Computed values

At the PBEsol level, BaGeSiSrZn2 (space group #156) (remark: doubtful) shows a directionally averaged bare plasma frequency of 2.271 eV and a ρ0λ along c of 136.3 10⁻¹⁶ Ω m².
According to PBEsol, TiMo2 (space group Fd-3m) has a directionally averaged bare plasma frequency of 4.943 eV, a direction-averaged resistivity scaling figure of merit (ρ0λ) of 11.59 10⁻¹⁶ Ω m², a VRH Poisson's ratio of 0.351, a polycrystalline longitudinal elastic wave velocity vl of 6.121 km s⁻¹, a transverse sound velocity vt of the polycrystalline aggregate of 2.933 km s⁻¹ and a Debye temperature from elastic wave velocities of 386.3 K.
At the PBEsol level, Mo2W (space group #129) shows a directionally averaged bare plasma frequency of 8.004 eV, a basal-plane Drude plasma energy ħω_p of 8.042 eV, a bare c-axis plasma frequency ωp,c of 7.928 eV, a direction-averaged resistivity scaling figure of merit (ρ0λ) of 6.863 10⁻¹⁶ Ω m², a resistivity–mean free path product in the basal plane of 6.946 10⁻¹⁶ Ω m² and a ρ0λ along c of 6.703 10⁻¹⁶ Ω m².
According to PBEsol, L12 PdAu3 (space group Pm-3m) has a directionally averaged bare plasma frequency of 7.256 eV, a direction-averaged resistivity scaling figure of merit (ρ0λ) of 9.453 10⁻¹⁶ Ω m² and an energy relative to the Pmm2 phase of -28.59 meV per atom.
According to r2SCAN, CHf2S (space group #160) has a directionally averaged bare plasma frequency of 1.587 eV, a basal-plane Drude plasma energy ħω_p of 1.729 eV, a bare c-axis plasma frequency ωp,c of 1.257 eV, a direction-averaged resistivity scaling figure of merit (ρ0λ) of 88.52 10⁻¹⁶ Ω m², a resistivity–mean free path product in the basal plane of 74.97 10⁻¹⁶ Ω m² and a ρ0λ along c of 138.6 10⁻¹⁶ Ω m².
According to r2SCAN, AlSr5 (space group #155) (at the lattice parameters of Sr5Mg) has a directionally averaged bare plasma frequency of 2.023 eV, a basal-plane Drude plasma energy ħω_p of 1.884 eV, a bare c-axis plasma frequency ωp,c of 2.276 eV, a direction-averaged resistivity scaling figure of merit (ρ0λ) of 28.90 10⁻¹⁶ Ω m², a resistivity–mean free path product in the basal plane of 34.39 10⁻¹⁶ Ω m² and a ρ0λ along c of 21.91 10⁻¹⁶ Ω m².
At the r2SCAN level, GaRh2Zr (space group #139) (remark: doubtful) shows a directionally averaged bare plasma frequency of 4.787 eV, a basal-plane Drude plasma energy ħω_p of 1.785 eV and a resistivity–mean free path product in the basal plane of 97.29 10⁻¹⁶ Ω m².
At the PBEsol level, Co4ScTi (space group #216) shows a directionally averaged bare plasma frequency of 3.161 eV, a direction-averaged resistivity scaling figure of merit (ρ0λ) of 10.84 10⁻¹⁶ Ω m², a VRH Poisson's ratio of 0.295, a polycrystalline longitudinal elastic wave velocity vl of 6.699 km s⁻¹, a transverse sound velocity vt of the polycrystalline aggregate of 3.613 km s⁻¹ and a Debye temperature from elastic wave velocities of 521.1 K.
At the r2SCAN level, C2GeSi2Sn (space group #156) ([1-100]–[11-20] shear strain: +3.6%) (remark: doubtful) shows a directionally averaged bare plasma frequency of 2.508 eV.
According to PBEsol, BaSbY (space group #129) (at the lattice parameters of BaCaSb) has a directionally averaged bare plasma frequency of 2.121 eV, a basal-plane Drude plasma energy ħω_p of 2.033 eV, a direction-averaged resistivity scaling figure of merit (ρ0λ) of 26.36 10⁻¹⁶ Ω m², a resistivity–mean free path product in the basal plane of 27.80 10⁻¹⁶ Ω m² and a ρ0λ along c of 23.88 10⁻¹⁶ Ω m².
According to r2SCAN, ScZr3 (space group #25) has a directionally averaged bare plasma frequency of 2.944 eV and a direction-averaged resistivity scaling figure of merit (ρ0λ) of 22.70 10⁻¹⁶ Ω m².
According to r2SCAN, AgW4 (space group #87) has a directionally averaged bare plasma frequency of 4.604 eV, a basal-plane Drude plasma energy ħω_p of 4.268 eV, a bare c-axis plasma frequency ωp,c of 5.211 eV, a direction-averaged resistivity scaling figure of merit (ρ0λ) of 10.59 10⁻¹⁶ Ω m², a resistivity–mean free path product in the basal plane of 12.40 10⁻¹⁶ Ω m² and a ρ0λ along c of 8.194 10⁻¹⁶ Ω m².
According to PBEsol, CaYZn4 (space group #216) has a directionally averaged bare plasma frequency of 4.578 eV, a direction-averaged resistivity scaling figure of merit (ρ0λ) of 14.09 10⁻¹⁶ Ω m², a VRH Poisson's ratio of 0.245, a polycrystalline longitudinal elastic wave velocity vl of 4.561 km s⁻¹, a transverse sound velocity vt of the polycrystalline aggregate of 2.649 km s⁻¹ and a Debye temperature from elastic wave velocities of 330.4 K.
At the r2SCAN level, AlLa3O (space group #221) shows a directionally averaged bare plasma frequency of 3.857 eV and a direction-averaged resistivity scaling figure of merit (ρ0λ) of 18.78 10⁻¹⁶ Ω m².
At the PBEsol level, AgPd4Y (space group #216) shows a directionally averaged bare plasma frequency of 4.517 eV, a direction-averaged resistivity scaling figure of merit (ρ0λ) of 11.56 10⁻¹⁶ Ω m², a VRH Poisson's ratio of 0.320, a polycrystalline longitudinal elastic wave velocity vl of 4.779 km s⁻¹, a transverse sound velocity vt of the polycrystalline aggregate of 2.462 km s⁻¹ and a Debye temperature from elastic wave velocities of 319.1 K.
At the r2SCAN level, ordered In0.75Ga0.25 (space group #221) shows a directionally averaged bare plasma frequency of 10.28 eV and a direction-averaged resistivity scaling figure of merit (ρ0λ) of 7.423 10⁻¹⁶ Ω m².
At the r2SCAN level, NiRhTa (space group #194) shows a directionally averaged bare plasma frequency of 2.712 eV, a basal-plane Drude plasma energy ħω_p of 2.816 eV, a bare c-axis plasma frequency ωp,c of 2.491 eV, a direction-averaged resistivity scaling figure of merit (ρ0λ) of 31.03 10⁻¹⁶ Ω m², a resistivity–mean free path product in the basal plane of 30.06 10⁻¹⁶ Ω m² and a ρ0λ along c of 33.19 10⁻¹⁶ Ω m².
At the PBEsol level, AsBa4 (space group #221) shows a directionally averaged bare plasma frequency of 2.172 eV, a direction-averaged resistivity scaling figure of merit (ρ0λ) of 28.66 10⁻¹⁶ Ω m², a VRH Poisson's ratio of 0.272, a polycrystalline longitudinal elastic wave velocity vl of 2.744 km s⁻¹, a transverse sound velocity vt of the polycrystalline aggregate of 1.535 km s⁻¹ and a Debye temperature from elastic wave velocities of 135.2 K.
At the PBEsol level, LaAu5 (space group F-43m) shows a directionally averaged bare plasma frequency of 3.599 eV, a direction-averaged resistivity scaling figure of merit (ρ0λ) of 19.35 10⁻¹⁶ Ω m², a VRH Poisson's ratio of 0.397, a polycrystalline longitudinal elastic wave velocity vl of 3.321 km s⁻¹, a transverse sound velocity vt of the polycrystalline aggregate of 1.375 km s⁻¹ and a Debye temperature from elastic wave velocities of 171.4 K.
According to PBEsol, InNi2Si2 (space group #139) has a directionally averaged bare plasma frequency of 6.460 eV, a basal-plane Drude plasma energy ħω_p of 6.508 eV, a bare c-axis plasma frequency ωp,c of 6.364 eV, a direction-averaged resistivity scaling figure of merit (ρ0λ) of 8.491 10⁻¹⁶ Ω m², a resistivity–mean free path product in the basal plane of 8.273 10⁻¹⁶ Ω m² and a ρ0λ along c of 8.962 10⁻¹⁶ Ω m².
At the LDA level, TiVZr2 (space group #216) (remark: doubtful) shows a directionally averaged bare plasma frequency of 5.088 eV and a direction-averaged resistivity scaling figure of merit (ρ0λ) of 6.220 10⁻¹⁶ Ω m².
At the r2SCAN level, InRb2Sr (space group #123) shows a directionally averaged bare plasma frequency of 3.729 eV, a basal-plane Drude plasma energy ħω_p of 3.984 eV, a bare c-axis plasma frequency ωp,c of 3.158 eV, a direction-averaged resistivity scaling figure of merit (ρ0λ) of 18.78 10⁻¹⁶ Ω m², a resistivity–mean free path product in the basal plane of 16.16 10⁻¹⁶ Ω m² and a ρ0λ along c of 27.80 10⁻¹⁶ Ω m².
According to r2SCAN, Cu3Ru (space group #221) has a directionally averaged bare plasma frequency of 4.597 eV and a direction-averaged resistivity scaling figure of merit (ρ0λ) of 9.279 10⁻¹⁶ Ω m².
According to PBEsol, ordered GaTe0.5Se0.5 (space group #166) ([11-20]–[1-100] shear strain: +1.5%) (remark: doubtful: the differences between the cells may be largely numerical noise or rounding) has a directionally averaged bare plasma frequency of 7.383 eV and a direction-averaged resistivity scaling figure of merit (ρ0λ) of 10.13 10⁻¹⁶ Ω m².